With r2SCAN+U, we obtain for Cr4Gd3LaO12 (Pm, #6) a hull distance of 7 meV/atom and a density of 7.38 g/cm3.
With DFT (r2SCAN), we obtain for IrCr2C (R3m, #160) a NN Cr–C separation of 1.93 Å and a NN Cr–Ir separation of 2.63 Å.
Calculations on Ta3Fe8Al (P3m1) with DFT (r2SCAN) yield an aluminum electric field gradient (Vzz) of -0.04 ×10²¹ V/m², an asymmetry parameter η of the Al EFG tensor of 0.00, an Al quadrupolar coupling constant CQ (absolute value) of 0.159 MHz and a highest NQR transition frequency for Al of 0.048 MHz.
With hybrid DFT (HSE06), we obtain for CaBiOsO6 (P-31c) a calculated bandgap Eg for a single spin orientation of 1.98 eV.
With DFT (r2SCAN), we obtain for Bi2SmO4Cl (P4/mmm, #123) a Pugh's ratio B/G of 2.01, a longitudinal sound velocity of 3.93 km s⁻¹, a shear wave velocity of 2.15 km s⁻¹, a mean acoustic wave velocity of 2.40 km s⁻¹, a Debye characteristic temperature of 277 K and a minimum lattice thermal conductivity of 0.69 W/m·K.
Calculations on GaIr4La2Sb3 (P-4m2, #115) with DFT (r2SCAN) yield a product of resistivity and electron mean free path along the least favourable axis of 43.9 ×10⁻¹⁶ Ω m².
With DFT (r2SCAN), we obtain for Y2Zn2Al (Immm) a plasma energy ħω_p of 4.05 eV, a root-mean-square Fermi velocity of 4.24 ×10⁵ m/s, a ρ0λ product of 13.9 ×10⁻¹⁶ Ω m², a minimum plasma energy ħω_p of 2.86 eV, a maximum plasma frequency of 4.76 eV and a resistivity–mean free path product along the best axis of 9.59 ×10⁻¹⁶ Ω m².
Calculations on PmPr2Rb3O6 (C2/m, #12) with DFT (r2SCAN) yield an electron effective mass along a direction 4° from [10−1] of 0.63 m0 and a me* perpendicular to that axis of 0.62 m0.